First-principles data

Calculations on Sn2Te3 (space group R-3m) with r2SCAN+rVV10 yield a layer thickness between outermost nuclei of 7.32 Å, a layer strain when freed of -1.2 %, a layer spacing in the crystal of 10.15 Å and a shortest contact between layers of 3.83 Å.
Calculations on a silicon substitutional on boron (Si_B) in YBO2Se (space group Cmc2_1) with r2SCAN with HSE06 band edges yield a unpaired electrons (charge +1) of 0.00, a unpaired electrons (charge 0) of 1 and a unpaired electrons (charge -1) of 0.00.
Calculations on N on Ga's site in Ga3AlN4 (space group P-43m) with r2SCAN with HSE06 band edges yield an emission width at 300 K (hole capture at charge 0) of 0.62 eV.
With r2SCAN+rVV10 with HSE06 band edges, we obtain for an yttrium substitutional on thorium (Y_Th) in BaThBr6 (space group Pmma) (remark: further charges may be stable) a transition level above valence band (0/-1) of 0.99 eV and a transition level below conduction band (0/-1) of 3.01 eV.
With r2SCAN meta-GGA, we obtain for a neutral indium-site vacancy (V_In) in RuIn3 (space group P4_2/mnm) (4c site (0, 0.5, 0), under In-rich conditions) a defect formation energy of 2.51 eV.
Calculations on a (101)-oriented surface of Hf2ZrAl (space group P4/mmm) (outermost layer a half layer of HfAl, subsurface HfZr) with r2SCAN meta-GGA yield a surface energy of 2.07 J/m².
Calculations on P on Si's site in Hg2GeSiAs4 (space group I-4) with HSE06 hybrid DFT yield a transition level above valence band (+1/0) of 0.09 eV and a transition level below conduction band (+1/0) of 0.00 eV.
With RPA+ on HSE06's orbitals, we obtain for interstitial copper (Cu_i) diffusion in anatase titanium dioxide (singly positive) (remark: this method missed its lab check) a migration barrier (in all three dimensions) of 0.61 eV.